Calculations on Sc4Pd3AuAg4 (Imm2) with r²SCAN yield an average distance d_avg from Pd to the 10 nearest atoms of 2.874 Å. Calculations on Zn3MoO6 (R3) with GGA-PBEsol yield an electron effective mass of 0.78 m_e. Calculations on Pb2AlNbO6 (Fm-3m) with GGA-PBEsol yield a calculated bandgap energy of 2.52 eV. With GGA-PBEsol, we obtain for Sr3In2SnGe (Imm2) a softest optical mode frequency at q = 0 (negative if unstable) of 38.52 cm⁻¹. With SevenNet-l3i5+D3(BJ) (machine-learned potential), we obtain for BiSbOS2 (P4/nmm) (-3% biaxial strain in the (001) plane) (remark: without LO-TO splitting) a highest Γ-point phonon frequency of 518 cm⁻¹. Calculations on Pt8Co2ZnHg (I4/mmm) with HSE yield a calculated bandgap energy of 0.00 eV. With r²SCAN, we obtain for Fr2K3Cl5 (C2/m) (remark: without LO-TO splitting) a highest Γ-point phonon frequency of 187 cm⁻¹. Calculations on Ti3AlC2N2 (P3m1) with r²SCAN yield a resistivity ρ at 300 K of 28.9 micro-ohm cm. Calculations on Na4InI5 (Immm) (on the lattice of Na4AgI5) with r²SCAN yield a softest optical mode frequency at q = 0 (negative if unstable) of 24.34 cm⁻¹. With r²SCAN, we obtain for CuSbS (Pnma) a softest optical mode frequency at q = 0 (negative if unstable) of 28.45 cm⁻¹. With r²SCAN, we obtain for VGa2F4 (I4/mmm) a softest optical mode frequency at q = 0 (negative if unstable) of 50.25 cm⁻¹. With HSE, we obtain for AuCu4Ag (F-43m) (at the lattice parameters of AuCu4In) a density of states within about 0.2 eV of the Fermi energy of 0.254 states/eV per atom. Calculations on MgZn5CdS7 (Cm) with GGA-PBEsol yield a softest optical mode frequency at q = 0 (negative if unstable) of 41.74 cm⁻¹. Calculations on Nb2MoZn (P4/mmm) with r2SCAN-L yield a density of states within about 0.2 eV of the Fermi energy of 0.508 states/eV per atom. When Ge (Fd-3m) is measured, the shear modulus is 56.6 GPa (diamond, isotropic polycrystal average), the Young's modulus is 128 GPa, the C11 is 124 GPa (diamond, 298 K, ultrasound), the C12 is 48.23 GPa (single crystal, 298 K) and the C44 is 67 GPa (single crystal, 293 K, ultrasonic). Calculations on Ge-I with LDA yield a density of states within about 0.2 eV of the Fermi energy of 0.017 states/eV per atom, a G_Hill of 50.44 GPa, an isotropic Young's modulus in the Voigt–Reuss–Hill (VRH) scheme of 122.8 GPa, a stiffness matrix element C11 of 121.7 GPa, a stiffness matrix element C12 of 47.51 GPa and a stiffness matrix element C44 of 61.96 GPa. Calculations on TaPd2 (Immm) with optPBE-vdW (remark: without LO-TO splitting) yield a highest Γ-point phonon frequency of 197 cm⁻¹.